Within PET-OMat-S (machine-learned potential), BiRuO3 [R3c] is found to have a GH of 54.12 GPa, a VRH Young's modulus of 144.3 GPa, a C11 of 267.3 GPa, a C12 of 173.0 GPa, a C13 of 102.9 GPa and a C33 of 137.9 GPa.